Simulation summary

[PBEsol] amorphous Mo48Si12N40, melt-quenched (remark: a learned potential made the glass): shortest Si–Si nearest-neighbor distance = 2.33 Å, minimum Si–N nearest-neighbour separation = 1.67 Å, minimum Si–Mo nearest-neighbour separation = 2.36 Å, shortest N–N nearest-neighbor distance = 2.36 Å, minimum N–Mo nearest-neighbour separation = 1.81 Å, shortest Mo–Mo nearest-neighbor distance = 2.45 Å
[PBEsol] amorphous Ta60Si15C25, melt-quenched (remark: some light atoms bonded to each other; a learned potential made the glass): shortest Si–Si nearest-neighbor distance = 2.28 Å, minimum Si–C nearest-neighbour separation = 1.89 Å, minimum Si–Ta nearest-neighbour separation = 2.39 Å, shortest C–C nearest-neighbor distance = 1.44 Å, minimum C–Ta nearest-neighbour separation = 2.03 Å, shortest Ta–Ta nearest-neighbor distance = 2.55 Å